Calculated properties

Ca2PtO4 in Pbam, N-for-O substitution (next to 2 Pt), 1 of 16 replaced / GAM / theoretical widest gap near the Fermi level 0.590 eV / theoretical gap between filled and empty levels 0.590 eV
Pb8Sn2Se5Te5 in P1, S-for-Se substitution (site 3 of 5), 1 of 10 replaced / HSE06 / theoretical widest gap near the Fermi level 0.772 eV / theoretical gap between filled and empty levels 0.772 eV
Sc3In3Ga2N8 in P2/m, neutral In vacancy (site 2 of 2), 32 atoms per supercell / LDA (remark: doubtful: the moment doesn't fit the electron count, so bands are partly filled on this k-mesh) / theoretical widest gap near the Fermi level 1.035 eV / theoretical gap between filled and empty levels 0.000 eV
BiRuF6 in R-3, Sn substituting for Ru, 1 in 4 / r2SCAN / theoretical widest gap near the Fermi level 0.352 eV / theoretical gap between filled and empty levels 0.000 eV
delafossite AgInO2 in R-3m / LC-ωPBE / theoretical widest gap near the Fermi level 7.099 eV / theoretical gap between filled and empty levels 7.099 eV [experiment: band gap = 2.0 eV]
Cu2InAlS2Se2 in C2, neutral Al vacancy, 32-atom cell / RS-DDH (remark: doubtful: a hybrid seldom loses a moment, so this one has probably kept a false state from its start) / theoretical widest gap near the Fermi level 1.168 eV / theoretical gap between filled and empty levels 0.000 eV / net spin moment of the cell 0.000 μB / largest spin moment on one atom 0.000 μB
NbVO5 in Pnma, Zr-for-Nb substitution, 1 of 4 replaced / r2SCANh / theoretical widest gap near the Fermi level 1.732 eV / theoretical gap between filled and empty levels 0.000 eV / largest spin moment on one atom 0.239 μB
Sr4Bi2O in P21/m / HSE06 / theoretical widest gap near the Fermi level 0.529 eV / theoretical gap between filled and empty levels 0.529 eV